1. filled skutterudite EuFe₄P₁₂, Cr(Fe) center, site fraction 1/8: r²SCAN (remark: doubtful: it includes the strain energy of another functional's geometry) energy of substitution 0.41 eV
2. Zr4Ni7Ge6 in Im-3m, Sb substituting for Ge, 1 in 12: r²SCAN energy of substitution 0.58 eV